Calculated properties

Calculations on tetragonal barium copper indium sulfide BaCu$_{2}$InS$_{4}$ [I$\bar{4}$2m] with r²SCAN yield a DOS within ~0.2 eV of E$_{F}$ of 0.416 states/eV per atom. With rSCAN, we obtain for hexagonal SnAl$_{4}$C$_{2}$Se [P$\bar{6}$m2] (with the lattice vectors of Sc$_{4}$SnC$_{2}$Se) a DOS within ~0.2 eV of E$_{F}$ of 0.195 states/eV per atom. With r²SCAN, we obtain for monoclinic Ni-Sn compound Ni$_{3}$Sn$_{4}$ [C2/m] (uniaxially strained by -3.6% along [100], zero transverse strain) (remark: doubtful: the average over energy may be far from the value at the Fermi level itself, and can even change the other way) a DOS within ~0.2 eV of E$_{F}$ of 0.375 states/eV per atom. With GFN1-xTB (tight binding), we obtain for Nb2Se [P4/nmm] (+2% biaxial strain in the (001) plane, other dimensions held) (remark: doubtful: it relaxed to a cell whose proportions differ from the given one's by over 8%) a DOS within ~0.2 eV of E$_{F}$ of 1.437 states/eV per atom, a strain energy E$_{s}$ of 8.014 meV per atom and a mean biaxial stress (tension positive) of 3.211 GPa. With GGA-PBEsol, we obtain for V5RhIn2 [P-4m2] (+3% shear strain between [100] and [001]) a DOS within ~0.2 eV of E$_{F}$ of 0.761 states/eV per atom, a strain energy E$_{s}$ of 1.535 meV per atom and a tangential stress of 1.234 GPa. Calculations on cubic V$_{6}$GeSi [Pm$\bar{3}$] (under 6 GPa pressure) with AM05 yield a DOS within ~0.2 eV of E$_{F}$ of 1.442 states/eV per atom. Calculations on NbMo2CrN4 [P3m1] with LDA yield a DOS within ~0.2 eV of E$_{F}$ of 0.545 states/eV per atom. With r²SCAN, we obtain for tetragonal V-Nb-Co compound V$_{3}$NbCo$_{2}$ [P4/mmm] a DOS within ~0.2 eV of E$_{F}$ of 0.867 states/eV per atom, a near-E$_{F}$ spin polarization of 28.39 % and a maximum site-projected spin moment of 1.548 μB. Calculations on monoclinic Hf$_{3}$Se$_{4}$Te$_{2}$ [C2/m] (under 0.5 GPa pressure) with rev-vdW-DF2 yield a DOS within ~0.2 eV of E$_{F}$ of 0.157 states/eV per atom. With HSE, we obtain for ErZrBi [P4/nmm] (at 1.5 GPa) (remark: doubtful) a DOS within ~0.2 eV of E$_{F}$ of 1.206 states/eV per atom. Calculations on tetragonal Mg-Cr-Rh compound MgCrRh$_{2}$ [P4/mmm] with r²SCAN yield a DOS within ~0.2 eV of E$_{F}$ of 0.720 states/eV per atom, an average Fermi velocity of 2.775 10⁵ m/s, a near-E$_{F}$ spin polarization of 56.56 %, a Hill-averaged shear modulus G$_{H}$ of 73.73 GPa, a Hill Young's modulus E$_{H}$ of 190.5 GPa and a C11 of 222.2 GPa. With r2SCAN+rVV10, we obtain for orthorhombic Zn$_{4}$CoPtScLa [Amm2] a DOS within ~0.2 eV of E$_{F}$ of 0.551 states/eV per atom. With HISS+SOC, we obtain for orthorhombic Sc-Zr-Au-Al compound ScZr$_{2}$Au$_{3}$Al$_{3}$ [Amm2] (with the lattice vectors of ScZr$_{2}$Cu$_{3}$Al$_{3}$) a DOS within ~0.2 eV of E$_{F}$ of 0.243 states/eV per atom. Calculations on orthorhombic Ag-Cu-Al compound AgCu$_{2}$Al$_{4}$ [Cmmm] (with the lattice vectors of RhCu$_{2}$Al$_{4}$) with HSE yield a DOS within ~0.2 eV of E$_{F}$ of 0.209 states/eV per atom. Calculations on Zr3W2 [I4/mmm] with r²SCAN yield a DOS within ~0.2 eV of E$_{F}$ of 1.398 states/eV per atom. With r2SCAN+rVV10, we obtain for Mo2Se [P-3m1] (on the lattice of Bi2Se) a DOS within ~0.2 eV of E$_{F}$ of 1.155 states/eV per atom. With GGA-PBEsol, we obtain for ZrZnPbAl [Pmmm] a DOS within ~0.2 eV of E$_{F}$ of 0.456 states/eV per atom. Calculations on cubic barium magnesium lead oxide Ba$_{6}$MgPbO$_{2}$ [Fm$\bar{3}$m] ((001)-plane biaxial strain: -1%) with MS0 yield a DOS within ~0.2 eV of E$_{F}$ of 0.879 states/eV per atom. Calculations on tetragonal scandium zirconium titanium silicide ScZr$_{4}$TiSi$_{4}$ [P4/m] with HISS+SOC yield a DOS within ~0.2 eV of E$_{F}$ of 0.555 states/eV per atom. Calculations on tetragonal Rh-Sn compound RhSn$_{2}$ [I4/mcm] ((110)-plane biaxial strain: +1%) with GGA-PBEsol yield a DOS within ~0.2 eV of E$_{F}$ of 0.407 states/eV per atom, a strain energy E$_{s}$ of 2.292 meV per atom and a mean biaxial stress (tension positive) of 2.165 GPa. Calculations on BaAg2Pd [Cmcm] (+1.6% biaxial strain in the (100) plane, other dimensions held) with SG4 yield a DOS within ~0.2 eV of E$_{F}$ of 0.381 states/eV per atom, a strain energy E$_{s}$ of 2.424 meV per atom and a mean biaxial stress (tension positive) of 1.188 GPa. With r²SCAN, we obtain for tetragonal hafnium niobium nitride HfNb$_{2}$N [P4/nmm] (remark: doubtful: the average over energy may be far from the value at the Fermi level itself, and can even change the other way) a DOS within ~0.2 eV of E$_{F}$ of 0.768 states/eV per atom. Calculations on cubic Pt-Pb compound Pt$_{7}$Pb [Fm$\bar{3}$m] ((110)-plane biaxial strain: -2%) with r²SCAN (remark: doubtful: the average over energy may be far from the value at the Fermi level itself, and can even change the other way) yield a DOS within ~0.2 eV of E$_{F}$ of 1.016 states/eV per atom. Calculations on hexagonal tin ditelluride [P6$_{3}$mc] (uniaxially strained by +3% along [0001], zero transverse strain) with r2SCAN+rVV10 yield a DOS within ~0.2 eV of E$_{F}$ of 0.367 states/eV per atom. With r²SCAN, we obtain for Ir2SnPb7 [Cm] (+0.5% biaxial strain in the (001) plane) a DOS within ~0.2 eV of E$_{F}$ of 0.407 states/eV per atom, a strain energy E$_{s}$ of 0.599 meV per atom and a mean biaxial stress (tension positive) of 0.664 GPa. Calculations on tetragonal hafnium iron germanide Hf$_{5}$Fe$_{4}$Ge [P4/mmm] with HISS yield a DOS within ~0.2 eV of E$_{F}$ of 0.281 states/eV per atom. Calculations on Ag8Tl [I4/mmm] with r2SCAN+rVV10 (remark: doubtful: the k-mesh, or the interpolation on it, may be too coarse) yield a DOS within ~0.2 eV of E$_{F}$ of 0.257 states/eV per atom. Calculations on tetragonal Y-Ti-Zr-Ir compound YTiZrIr$_{2}$ [I$\bar{4}$m2] with r²SCAN yield a DOS within ~0.2 eV of E$_{F}$ of 0.812 states/eV per atom. Calculations on orthorhombic calcium gold silicide CaAu$_{5}$Si$_{2}$ [Immm] (uniaxial strain ε = +0.5% along [010]) with rMS-RPBEl yield a DOS within ~0.2 eV of E$_{F}$ of 0.309 states/eV per atom. With HSE, we obtain for orthorhombic nickel selenide Ni$_{2}$Se [Cmcm] (uniaxial strain ε = -1% along [001]) a DOS within ~0.2 eV of E$_{F}$ of 0.529 states/eV per atom. With GGA-PBEsol, we obtain for cubic tungsten(III) chloride [Pm$\bar{3}$m] (remark: doubtful: a missing or small moment may come from starting with too little spin, or none) a DOS within ~0.2 eV of E$_{F}$ of 0.973 states/eV per atom and an average Fermi velocity of 4.569 10⁵ m/s. With LDA, we obtain for AsSb5 [Cm] a DOS within ~0.2 eV of E$_{F}$ of 0.096 states/eV per atom.